Calculations on tetragonal LiO<sub>2</sub>V in I4<sub>1</sub>/amd with HSEsol yield a largest spin moment on one atom of 1.599 μB.